Computed values

Au5Sb3 (space group P4/mmm, no. 123) by r2SCAN → DOS at the Fermi level (SOC included) 0.36 per eV per atom